Simulation summary

HSE06 predicts that CrSbTe3 (space group Pnma) has a calculated bandgap energy of 0.96 eV.